BeZnTeS (Cm) by PET-OMat-S (machine-learned potential) -> polycrystalline transverse sound velocity 2.729 km/s, Debye temperature from elastic constants 325.3 K
BaLa2FeS5 (I4/mcm), point defect Sb_Fe, site fraction 1/4 by DFT (PBEsol) (remark: doubtful: it relaxed to a cell whose proportions differ from the given one's by over 8%) -> computed gap between the highest occupied and lowest unoccupied levels 0.000 eV
Ba6PtSb2 (P31m), point defect Pb_Sb, site fraction 1/6 by hybrid DFT (HSE06) -> density of states within about 0.4 eV of the Fermi energy 0.711 states/eV per atom
Zr2S3 (R-3), (11-20) surface, d_slab = 9.2 Å by HISS (remark: doubtful: it includes the strain energy of another functional's geometry) -> surface energy σ 0.81 J/m²
Al5Sb3Se3 (Pmm2), point defect Ga_Al (next to 3 Sb and 1 Se), site fraction 1/20 by HISS -> computed largest energy gap near the Fermi level 1.745 eV, computed gap between the highest occupied and lowest unoccupied levels 1.745 eV
Sc8InS4 (I4/m), (101) surface, d_slab = 6.9 Å by DFT (r2SCAN) -> surface energy σ 1.30 J/m²
La3Co3Ni3As5P (P1), middle pair by hybrid DFT (HSE06) -> density of states within about 0.4 eV of the Fermi energy 0.356 states/eV per atom
MgAg4Al2 (R-3m) by OFR2 -> density of states within about 0.4 eV of the Fermi energy 0.279 states/eV per atom
Rb2WClBr5 (I4mm) by hybrid DFT (HSE06) (remark: doubtful: it includes the strain energy of another functional's geometry) -> ΔH_f -1.18 eV/atom
Pb5SSe2Te2 (I4mm), (010) surface, d_slab = 9.3 Å by DFT (PBEsol) -> surface energy σ 0.25 J/m²
MnAlSi (P4/nmm), (001) surface, 17.1 Å film by DFT (r2SCAN) (remark: doubtful) -> surface energy σ 1.66 J/m²
Zr6PdIn (I4/mmm), (100) surface, d_slab = 4.4 Å by WC -> density of states within about 0.2 eV of the Fermi energy 1.276 states/eV per atom